Calculated properties

Within r2SCAN, Sc5Rh6Ga intermetallic (space group Immm, #71) is found to have a DOS near EF (about ±0.4 eV) of 0.310 states/eV per atom.

Within HSE06, a neutral Ta monovacancy (V_{Ta}) in TaMo2 intermetallic (space group I4/mmm, #139) (27-atom cell) is found to have a DOS near EF (about ±0.4 eV) of 0.541 states/eV per atom.

Rh5Cu (space group P4/mmm) was studied in r2SCAN, where its V/N equals 13.4 Å³/atom.

TaCoNiAl (space group F-43m) was studied in SevenNet-l3i5 (machine-learned potential) (remark: without LO-TO splitting), where its ω_max(Γ) equals 236 cm^-1.

A neutral interstitial H atom (H_{i}) in sodium calcium yttrium fluoride (NaCaYF6) (space group P3, #143) (27-atom cell) was studied in PBEsol (remark: doubtful), where its largest on-site spin moment equals 0.672 μ_B.

Mo substituting for Sc in Sc2AsSe (space group P63/mmc) (1 in 16) was studied in HSE06, where its DOS near EF (about ±0.4 eV) equals 0.295 states/eV per atom.

ordered Zn0.75Cd0.25S0.25Se0.5Te0.25 (space group Ima2, #46) was studied in HSE06, where its mixing energy relative to Cd4SSe2Te and Zn4SSe2Te in the Amm2 structure equals 12.82 meV atom⁻¹.

Within PET-MAD-S 1.6 (machine-learned potential), the (110) face of Hf3SiN (space group Cmcm, #63) (9.6 Å film) is found to have a γ_surf of 2.38 J/m².

Within DD-r2SCANH, gahnite (zinc aluminate) is found to have a calculated max. energy gap near EF of 7.749 eV and a calculated E_LUMO − E_HOMO of 7.749 eV.

Within mBJ, SnCdAg2S3Se (space group Cm, #8) is found to have a calculated band gap Eg of 1.17 eV.

Within EV93, the (100) face of Ru2LaGeN (space group Cmcm, #63) (5.9 Å film) is found to have a DOS near EF (about ±0.2 eV) of 0.703 states/eV per atom.

Within SevenNet-0 (machine-learned potential), the neutral O self-interstitial (O_{i}) in potassium difluorophosphate (space group Pnma, #62) (24-atom cell, from the pure elements) is found to have a defect formation enthalpy ΔHf of 1.80 eV.